Q: What does DFT-r2SCAN give for Al2SbBi (space group I-42d)?
A: The computed band-gap energy is 1.03 eV.

Task: estimate the DFT-HSE06 result for TlMnAsI6 (space group P312).
Answer: computed band-gap energy 2.17 eV

Task: estimate the DFT-r2SCAN result for a thin film exposing the (11-20) face of intermetallic ScInAl (film thickness ~14 Å).
Answer: computed band-gap energy 0.00 eV

Task: estimate the HSEsol result for a (11-20) slab of intermetallic Co4Pd (space group R-3m) (thickness t = 8.9 Å).
Answer: computed band-gap energy 0.00 eV